O_i in amorphous InGaZnO4 generated with a cooling rate of 270 K/ps, -1 charge state, O coordinated to one Zn at 2.01 Å and two In at 2.12 and 2.31 Å
functional: r²SCAN
remark: a learned potential made the glass; a lower form of another sort isn't counted
net charge on that O (Bader partitioning): -0.92 e